DFT results

We ran SCAN on Co3PtSi8 [Pm-3m] and found that its mean density of states in a window of roughly ±0.4 eV centred on EF is 0.294 states/eV per atom.